First-principles data

formula	symmetry	theory	result
Ru₂Si	I4/mmm, No. 139	r2SCAN	net moment 0.00 μB/atom
Al₂Li₃	R-3m, No. 166	r2SCAN	density 1.53 g/cm³; energy above competing phases -8 meV/atom; cohesive energy 2.58 eV/atom; states at Fermi level 0.19 per eV per atom